LDA run on defect chalcopyrite Hg2SnSe4, Li_Hg (site 2 of 2), 10% Li finished: calculated widest band gap in the vicinity of the Fermi level = 0.248 eV, calculated electronic gap between occupied and empty levels = 0.000 eV